First-principles data

crystal  symmetry  system  theory  result  measured
Zr6ON2  Pnnm  (113) surface  r2SCAN  E_surf 1.83 J m⁻²  -
SrIr2GaSi  P4/nmm  (102) surface plane  r2SCAN  E_surf 1.38 J m⁻²  -
BiGaTe  Pnma  (101) surface  r2SCAN+rVV10  E_surf 0.44 J m⁻²  -
Na3Ag4Sb4  Immm  -  r2SCAN+rVV10  ρ 6.22 g/cm3; energy relative to competing phases 29 meV/atom; cohesive energy 2.69 eV atom⁻¹; DOS at the Fermi level 0.33 per eV per atom  -
Ba2CdTe3  Pnma  -  r2SCAN+rVV10  lattice thermal conductivity κ_a at 300 K from r2SCAN BTE calculations 0.94 W/m·K; lattice thermal cond. κ_latt ∥ b (T = 300 K, r2SCAN, Boltzmann eq.) 1.37 W/m·K; phonon thermal conductivity along the c axis at 300 K from r2SCAN Boltzmann transport calculations 0.80 W/m·K; κ-weighted median phonon MFP (r2SCAN, BTE, 300 K) 18.3 nm; mean κ_lat at 300 K with no phonon–isotope scattering (r2SCAN phonon BTE) 1.05 W/m·K; proportion of heat-carrying phonon scattering due to four-phonon interactions in an r2SCAN BTE calculation at 300 K 8.7 %  -
BiTeSe  C2/m  -  r2SCAN  shear modulus G 6 GPa; Young's modulus E 15 GPa  -
ilmenite-type ZnSnO3  R-3  -  GLLB-SC  calculated E_g,dir − E_g (GLLB-SC) 0.05 eV  -
Hf2CoAl3  P63/mmc  -  r2SCAN  formation energy -0.52 eV atom⁻¹  -
tricalcium aluminate  R3c  -  HSE06  calculated direct gap E_g^dir 5.61 eV; ρ 3.01 g/cm3; energy relative to competing phases 35 meV/atom  Ca3Al2O6 (cubic, Pa-3): density 3.04 g/cm³ (298 K)
CsNdMnS3  Cmcm  -  Boltzmann equation in r2SCAN+rVV10  wave-like tunneling fraction of the lattice thermal conductivity at 300 K from the Boltzmann transport equation with r2SCAN 5.19 %; mean ratio of phonon line width to phonon frequency at 300 K (DFT-BTE, r2SCAN) 1.84 %  -
CuAl2AsSe2  I-4m2  -  r2SCAN  max. principal κ_L (300 K, BTE, r2SCAN) 9.89 W/m·K  -
barium polonide  Fm-3m  -  Meep, on r2SCAN with the gap of HSE06  wire-grid polarisation extinction ratio for 365 nm light 13.4 dB; WGP transmittance at 365 nm 76 %  -